Calculated properties

- a-InGaZnO4 (low density, 5.53 g/cc), O atom (bonded to 1 In, 1 Ga and 2 Zn; 2.92 Å from the defect) at interstitial H (charge -1; as H on metal; nearest metals Zn at 1.6 Å, Zn at 2.0 Å, Zn at 2.6 Å, Ga at 3.1 Å and Ga at 3.2 Å): LAK on r2SCAN geometries (remark: such values missed their lab check; a learned potential made the glass; usually not the lowest form at this charge) NQCC C_Q for ¹⁷O 3.65 MHz
- Ga-Zn-O in the amorphous phase (Ga:Zn at. ratio 2:1), O atom (bonded to 2 Ga and 1 Zn; 2.64 Å from the defect) at an O vacancy holding one H (charge +1; as H on metal; the missing O was bonded to 3 Ga; nearest metals Ga at 1.9 Å, Ga at 2.4 Å, Ga at 2.6 Å, Ga at 3.0 Å and Zn at 3.3 Å): HSE06 on r2SCAN geometries (remark: such values missed their lab check; a learned potential made the glass; includes a lasting rearrangement of the glass) NQCC C_Q for ¹⁷O 4.95 MHz
- amorphous In-Ga-Zn-O (In:Ga:Zn = 1:1:2), O atom (bonded to 1 In, 1 Ga and 2 Zn; 3.21 Å from the defect) at interstitial H (charge -1; as a hydroxyl; nearest metals Zn at 2.5 Å, Zn at 2.6 Å, Ga at 2.9 Å, In at 3.4 Å and Ga at 3.5 Å): HSE06 on r2SCAN geometries (remark: such values missed their lab check; a learned potential made the glass; metals trap two of the electrons, and in HSE06 such forms are almost never as stable as charge +1) NQCC C_Q for ¹⁷O 3.02 MHz
- amorphous In-Ga-Zn-O (In:Ga:Zn = 2:1:1), O atom (bonded to 3 In and 1 Ga; 2.88 Å from the defect) at an O vacancy (charge 0; the missing O was bonded to 3 In and 1 Zn; nearest metals In at 1.8 Å, In at 2.0 Å, Zn at 2.1 Å, In at 2.6 Å and Ga at 3.3 Å): HSE06 on r2SCAN geometries (remark: such values missed their lab check; a learned potential made the glass) NQCC C_Q for ¹⁷O 3.78 MHz
- amorphous Ga2O3, O atom (bonded to 3 Ga; 3.43 Å from the defect) at interstitial H (charge +1; as a hydroxyl; nearest metals Ga at 2.3 Å, Ga at 2.4 Å, Ga at 2.4 Å, Ga at 2.8 Å and Ga at 3.0 Å): DFT (r2SCAN) (remark: such values missed their lab check; a learned potential made the glass) NQCC C_Q for ¹⁷O 4.34 MHz, quadrupolar asymmetry 0.10
- amorphous In-Ga-Zn-O (In:Ga:Zn = 3:2:1), O atom (bonded to 2 In, 1 Ga and 1 Zn; 3.74 Å from the defect) at interstitial H (charge -1; as a hydroxyl; nearest metals Zn at 2.3 Å, In at 2.5 Å, Ga at 2.6 Å, In at 2.8 Å and In at 3.4 Å): LAK on r2SCAN geometries (remark: such values missed their lab check; a learned potential made the glass; it may ionize in a larger cell; metals trap two of the electrons, and in HSE06 such forms are almost never as stable as charge +1) NQCC C_Q for ¹⁷O -3.40 MHz
- In-Ga-O in the amorphous phase (In:Ga at. ratio 3:1), O atom (bonded to 2 In and 1 Ga; 2.29 Å from the defect) at interstitial H (charge +1; as a hydroxyl; nearest metals In at 2.7 Å, In at 2.8 Å, In at 2.8 Å, Ga at 3.0 Å and In at 3.2 Å): DFT (r2SCAN) (remark: such values missed their lab check; a learned potential made the glass; includes a lasting rearrangement of the glass; the sign means little, as η is near 1) NQCC C_Q for ¹⁷O 4.16 MHz, quadrupolar asymmetry 0.90
- amorphous In-Ga-Zn-O (In:Ga:Zn = 10:1:1), O atom (bonded to 3 In; 3.42 Å from the defect) at an O vacancy holding one H (charge +1; as H on metal; the missing O was bonded to 4 In; nearest metals In at 2.2 Å, In at 2.2 Å, In at 2.5 Å, In at 3.1 Å and Zn at 3.4 Å): DFT (r2SCAN) (remark: such values missed their lab check; a learned potential made the glass) NQCC C_Q for ¹⁷O 6.23 MHz, quadrupolar asymmetry 0.56
- amorphous In-Ga-Zn-O (In:Ga:Zn = 2:2:1), O atom (bonded to 2 Ga and 1 Zn; 1.95 Å from the defect) at interstitial H (charge +1; as a hydroxyl; nearest metals Zn at 2.4 Å, In at 2.4 Å, Zn at 2.6 Å, Ga at 2.7 Å and Zn at 2.9 Å): DFT (r2SCAN) (remark: such values missed their lab check; a learned potential made the glass) NQCC C_Q for ¹⁷O 4.93 MHz, quadrupolar asymmetry 0.49
- Ga-Zn-O in the amorphous phase (Ga:Zn at. ratio 1:1), O atom (bonded to 1 Ga and 3 Zn; 3.28 Å from the defect) at an O vacancy (charge 0; the missing O was bonded to 1 Ga and 2 Zn; nearest metals Ga at 1.4 Å, Zn at 1.6 Å, Zn at 2.2 Å, Ga at 3.1 Å and Ga at 3.5 Å): HSE06 on r2SCAN geometries (remark: such values missed their lab check; a learned potential made the glass) NQCC C_Q for ¹⁷O -3.40 MHz
- amorphous In-Ga-Zn-O (In:Ga:Zn = 2:3:1), O atom (bonded to 2 In and 2 Zn at 1.96 to 2.20 Å), defect-free quenched configuration #1: r2SCAN with semicore states (remark: such values missed their lab check; a learned potential made the glass) NQCC C_Q for ¹⁷O -1.95 MHz
- In-Zn-O in the amorphous phase (In:Zn at. ratio 5:1), O atom (bonded to 4 In; 3.11 Å from the defect) at an O vacancy holding one H (charge +1; as H on metal; the missing O was bonded to 4 In; nearest metals In at 2.0 Å, In at 2.2 Å, In at 2.8 Å, In at 3.0 Å and In at 3.6 Å): LAK on r2SCAN geometries (remark: such values missed their lab check; a learned potential made the glass) NQCC C_Q for ¹⁷O 2.20 MHz
- amorphous In-Zn oxide (In:Zn = 1:3), O atom (bonded to 2 In and 2 Zn at 1.96 to 2.15 Å), defect-free, quenched sample 3: DFT (r2SCAN) (remark: such values missed their lab check; a learned potential made the glass) NQCC C_Q for ¹⁷O 2.12 MHz, quadrupolar asymmetry 0.65
- amorphous In-Ga-Zn-O (In:Ga:Zn = 4:2:3), O atom (bonded to 3 In and 1 Ga; 3.95 Å from the defect) at interstitial H (charge -1; as a hydroxyl; nearest metals Zn at 2.6 Å, In at 2.6 Å, In at 2.7 Å, Ga at 2.8 Å and Ga at 3.1 Å): DFT (r2SCAN) (remark: such values missed their lab check; a learned potential made the glass; it may ionize in a larger cell; metals trap two of the electrons, and in HSE06 such forms are almost never as stable as charge +1) NQCC C_Q for ¹⁷O 3.09 MHz, quadrupolar asymmetry 0.86
- amorphous Ga-Zn oxide (Ga:Zn = 1:5), O atom (bonded to 1 Ga and 2 Zn; 2.49 Å from the defect) at an O vacancy holding one H (charge -1; as H on metal; the missing O was bonded to 1 Ga and 3 Zn; nearest metals Zn at 1.4 Å, Zn at 1.9 Å, Zn at 2.0 Å, Ga at 2.3 Å and Zn at 3.3 Å): LAK on r2SCAN geometries (remark: such values missed their lab check; a learned potential made the glass; it may ionize in a larger cell; metals trap two of the electrons, and in HSE06 such forms are almost never as stable as charge +1) NQCC C_Q for ¹⁷O 3.17 MHz
- amorphous In-Ga-Zn-O (In:Ga:Zn = 1:3:2), O atom (bonded to 2 Ga and 2 Zn; 3.73 Å from the defect) at an O vacancy holding one H (charge -1; as H on metal; the missing O was bonded to 3 Ga; nearest metals Ga at 1.6 Å, Ga at 1.8 Å, Ga at 2.1 Å, Ga at 3.4 Å and Ga at 3.6 Å): LAK on r2SCAN geometries (remark: such values missed their lab check; a learned potential made the glass; metals trap two of the electrons, and in HSE06 such forms are almost never as stable as charge +1) NQCC C_Q for ¹⁷O -3.69 MHz
- amorphous In-Ga-Zn-O (In:Ga:Zn = 5:1:3), O atom (bonded to 4 In at 2.10 to 2.28 Å), defect-free quenched configuration #3: r2SCAN with semicore states (remark: such values missed their lab check; a learned potential made the glass) NQCC C_Q for ¹⁷O -2.86 MHz
- amorphous In-Ga-Zn-O (In:Ga:Zn = 2:1:2), O atom (bonded to 2 In and 1 Ga; to 3 In and 1 Ga without the defect; 3.51 Å from the defect) at interstitial H (charge -1; as a hydroxyl; nearest metals Zn at 2.3 Å, Zn at 2.4 Å, In at 2.5 Å, In at 2.7 Å and In at 3.3 Å): DFT (r2SCAN) (remark: such values missed their lab check; a learned potential made the glass; metals trap two of the electrons, and in HSE06 such forms are almost never as stable as charge +1; includes a lasting rearrangement of the glass; the sign means little, as η is near 1) NQCC C_Q for ¹⁷O 3.96 MHz, quadrupolar asymmetry 0.94
- amorphous In-Ga-Zn-O (In:Ga:Zn = 4:1:1), O atom (bonded to 1 In, 1 Ga and 1 Zn; 2.52 Å from the defect) at interstitial H (charge -1; as H on metal; nearest metals In at 1.9 Å, Zn at 2.0 Å, In at 2.0 Å, Ga at 3.2 Å and In at 3.5 Å): DFT (r2SCAN) (remark: such values missed their lab check; a learned potential made the glass; usually not the lowest form at this charge) NQCC C_Q for ¹⁷O 4.63 MHz, quadrupolar asymmetry 0.55
- amorphous In-Ga-Zn oxide (In:Ga:Zn = 1:2:1), O atom (bonded to 1 In and 2 Ga at 1.86 to 2.15 Å), defect-free, quenched sample 4: DFT (r2SCAN) (remark: such values missed their lab check; a learned potential made the glass) NQCC C_Q for ¹⁷O 4.89 MHz, quadrupolar asymmetry 0.38
- amorphous In-Ga-Zn-O (In:Ga:Zn = 3:1:2), O atom (bonded to 2 In and 2 Ga; 2.99 Å from the defect) at interstitial H (charge -1; as H on metal; nearest metals Zn at 1.6 Å, In at 2.1 Å, Zn at 2.6 Å, Zn at 2.7 Å and Zn at 3.1 Å): DFT (r2SCAN) (remark: such values missed their lab check; a learned potential made the glass; usually not the lowest form at this charge) NQCC C_Q for ¹⁷O 3.09 MHz, quadrupolar asymmetry 0.37
- amorphous-phase In2O3, O atom (bonded to 4 In; 3.93 Å from the defect) at interstitial H (charge -1; as a hydroxyl; nearest metals In at 2.6 Å, In at 2.7 Å, In at 2.7 Å, In at 3.2 Å and In at 3.2 Å): DFT (r2SCAN) (remark: such values missed their lab check; a learned potential made the glass; it may ionize in a larger cell; metals trap two of the electrons, and in HSE06 such forms are almost never as stable as charge +1; includes a lasting rearrangement of the glass) NQCC C_Q for ¹⁷O 2.23 MHz, quadrupolar asymmetry 0.40
- amorphous In-Ga oxide (In:Ga = 1:1), O atom (bonded to 2 In and 1 Ga; 2.33 Å from the defect) at an O vacancy (charge +2; the missing O was bonded to 3 In and 1 Ga; nearest metals Ga at 2.0 Å, In at 2.3 Å, In at 2.5 Å, In at 2.7 Å and In at 3.3 Å): HSE06 on r2SCAN geometries (remark: such values missed their lab check; a learned potential made the glass) NQCC C_Q for ¹⁷O 6.67 MHz
- amorphous In-Ga-Zn-O (In:Ga:Zn = 3:1:1), O atom (bonded to 2 In and 1 Ga; 3.26 Å from the defect) at an O vacancy holding one H (charge -1; as H on metal; the missing O was bonded to 2 In and 1 Zn; nearest metals Ga at 1.1 Å, Zn at 1.8 Å, Zn at 2.0 Å, In at 3.3 Å and Zn at 3.4 Å): HSE06 on r2SCAN geometries (remark: such values missed their lab check; a learned potential made the glass; it may ionize in a larger cell; metals trap two of the electrons, and in HSE06 such forms are almost never as stable as charge +1) NQCC C_Q for ¹⁷O -3.82 MHz